Computed values

We ran HSE06 on r²SCAN geometries on an O vacancy (charge +1; the missing O was bonded to 2 In and 2 Ga; nearest metals Ga at 1.9 Å, In at 2.1 Å, Ga at 2.5 Å, In at 2.6 Å and Ga at 3.4 Å) in reduced-density amorphous InGaZnO4 (ρ = 5.53 g cm⁻³) (remark: not checked against measurements; a learned potential made the glass; this form is never the stable one in HSE06) and found that its standard deviation of the full EPR spectrum due to In, Ga and H hyperfine splittings is 123.5 mT, its RMS field spread σ_B of the whole In, Ga and H EPR hyperfine pattern about its center of gravity (largest single-nucleus contribution excluded) is 62.0 mT and its spin PR (fraction of the ~170-atom supercell) is 0.042.